Computed values

Be2Al3SiC2N3 (space group #160)
functional: r2SCAN+rVV10
formation energy: -0.99 eV/atom

IrSbTe (space group #198)
functional: DFT-r2SCAN
formation energy: -0.48 eV/atom

HgCdSi2As4 (space group #82)
functional: DFT-r2SCAN
formation energy: -0.12 eV/atom

MgCr2O(PO4)2 (space group Pnma)
functional: r2SCAN+U
formation energy: -2.57 eV/atom